DFT results

ZrYB₄ [P6/mmm] (superlattice with 1/1 periodicity) was studied in PBEsol, where its intrinsic resistivity at 300 K equals 8.4 micro-ohm cm.
InB₃P₃Sb [P3m1] was studied in HSE06, where its ΔE_f equals 0.13 eV/atom.
Ag₄CaP₂ [Cmmm] (-0.8% (001) biaxial strain) was studied in HSE06, where its V/N equals 18.4 Å³/atom.
Within HSE06, W₃Ta₅ [P4/mmm] is found to have a V/N of 17.1 Å³/atom.
Within HSE06, InY₂ [P6₃/mmc] (under uniaxial strain of -1.2% in the [1-100] direction) is found to have a density of states within about 0.2 eV of the Fermi energy of 1.054 states/eV per atom, an energy difference ΔE with respect to the unstrained lattice of 0.605 meV per atom and a uniaxial stress (tension positive) of -0.678 GPa.
Within PBEsol, SnLa₂PbO₆ [R3] is found to have a hole effective mass m_h* harmonically averaged over directions of 2.110 mₑ, a shear modulus (VRH average) of 34.48 GPa, an E_VRH of 92.44 GPa, a C11 of 197.8 GPa and a C12 of 120.6 GPa.
Co₂LaGeP [I4mm] was studied in MACE-MPA-0 (machine-learned potential), where its shear modulus (VRH average) equals 63.15 GPa, its E_VRH equals 159.4 GPa, its C11 equals 219.4 GPa, its C12 equals 68.04 GPa, its C13 equals 87.69 GPa and its C33 equals 117.9 GPa.
Within N12, chalcopyrite zinc tin antimonide is found to have a frequency of the highest optical mode at Γ in the computed cell of 194.4 cm^-1.
B1 tantalum carbide (under uniaxial strain of +3% in the [110] direction) was studied in HSE06, where its calculated electronic band gap equals 0.00 eV.
ZrTeHI [R3m] was studied in DD-RSH-CAM, where its calculated electronic band gap equals 1.97 eV.
Measurements on unstrained NiS2 (pyrite, Pa-3) find an ordered moment of 1.2 μB (for Ni, antiferromagnetic moment). NiS2 [Pa-3] (on the lattice of AgS2) was studied in r2SCAN+SOC, where its largest local magnetic moment (spin contribution) equals 1.506 Bohr magnetons and its largest absolute orbital contribution to an atom's magnetic moment equals 0.087 Bohr magnetons.
Within PBEsol, GaInCu₂ [P4/mmm] (in the Ir₂InGa lattice) is found to have a density of states within about 0.2 eV of the Fermi energy of 0.351 states/eV per atom, a ⟨v_F⟩ of 10.07 10⁵ m/s, an isotropically averaged Drude plasma energy of 9.033 eV, an ab-plane unscreened plasma frequency of 8.665 eV, an intraband plasma frequency ω_p (E ∥ c) of 9.727 eV and a directionally averaged resistivity–mean free path product of 7.509 10⁻¹⁶ Ω m².
WTa [P4/nmm] was studied in MS1, where its V/N equals 16.5 Å³/atom.
Within PBEsol, TiAgKF₆ [P312] (in the KAgZrF₆ lattice) is found to have a static dielectric constant ε_0 of 9.2.
Lu2ScInO [P4/mmm] (on the lattice of Y2ScInO) was studied in MACE-MPA-0 (machine-learned potential) (remark: without LO-TO splitting), where its maximum zone-center phonon frequency (no LO-TO splitting) equals 309 cm^-1.
In3AlAs2Sb2 [Cmm2] (+1% uniaxial strain along [010], other dimensions held) was studied in PBEsol, where its calculated electronic band gap equals 0.00 eV.